- oxidation of the Si–Si bond in the silicon cluster model SiH(SiH3)F-SiH3 by HO2⁻ in aqueous solution, explicit solvation by 3 extra waters, 1 molar etchant, oxidation in more than one elementary step: ωB97M-V/C-PCM//B3LYP-D4 (remark: this method missed its lab check; the change with temperature is unreliable; another of the molecules may react from a side branch more easily) decadic logarithm of the Eyring–Polanyi rate per bond in s⁻¹ at 80 °C with etchant at 1 mol dm⁻³ 8.2
- the aqueous oxidation of the Si-Si bond of SiH(SiH3)2-SiH3 (a cluster model of silicon) by H2O2, 4 further explicit waters, etchant at 1 mol/L, multistep oxidation: ωB97M-V/C-PCM//B3LYP-D4 (remark: this method missed its lab check; the change with temperature is unreliable) decadic logarithm of the Eyring–Polanyi rate per bond in s⁻¹ at 80 °C with etchant at 1 mol dm⁻³ -10.2
- oxalic-acid wet-etch step that breaks the Zn-O bond of Zn(OH)(H2O)2-OSn(OH)3 in water (cluster model of an IGZO- or ITO-type oxide of In, Ga, Zn or Sn), 3 additional explicit water molecules, 1 M etchant, pathway in which the metal first binds the incoming group: ωB97M-V/C-PCM//B3LYP-D4 (remark: this method missed its lab check; the change with temperature is unreliable; the metal has fewer neighbors than in many solids, so may react far more easily than its film; the metal may hold too few waters; ωB97M-V's barriers on metals are below measured ones; forms with a further bridge, which can be much lower, were left out) decadic logarithm of the Eyring–Polanyi rate per bond in s⁻¹ at 80 °C with etchant at 1 mol dm⁻³ 11.8
- aqueous reaction Si(NHSiH3)2(NH2)-NHSiH3 + HF + HCl (Si–N cleavage, silicon nitride cluster model), associative mechanism, 3 additional explicit waters, preformed etchant complex at 1 mol/L: ωB97M-V/C-PCM//B3LYP-D4 (remark: this method missed its lab check; the change with temperature is unreliable; ωB97M-V's Si-N barriers are far below those from measured etch rates) log10 of the Eyring rate constant per bond (s⁻¹) at 80 °C and 1 M preassociated etchant 8.1